Computed values

[HSE06 (relaxed in HSE06) + transition-state theory with r2SCAN prefactors] interstitial H in amorphous In-Si oxide (In:Si = 5:1), 155-atom sample no. 4 (remark: a learned potential made the glass; the activation energy is too high, to judge by measurements on In-Ga-Zn oxides): diffusion activation energy of the defect (charge state +1, 100–400 °C) = 1.36 eV, base-10 logarithm of the diffusivity prefactor D_0 in cm²/s in the +1 charge state, 100–400 °C = -1.1